{"compound": "bronze-phase titanium(IV) oxide", "system": "-1.5% biaxial strain in the (001) plane", "lab value": "unstrained TiO2 (anatase, I41/amd): electron mass 1 m_e (approximate)", "method": "LDA", "mean electron effective mass [electron masses]": 1.76}
{"compound": "ordered W₀.₃₇₅Mo₀.₆₂₅N", "space_group": "P3̄m1", "system": "-2% biaxial strain in the (0001) plane", "method": "r2SCAN", "lattice constant a [Å]": 2.793, "lattice constant c [Å]": 23.22, "density [g/cm³]": 12.10, "mean distance to the nearest neighbour [Å]": 2.144, "shortest distance from W to its first shell of neighbours [Å]": 2.114, "longest distance from W to its first shell of neighbours [Å]": 2.205}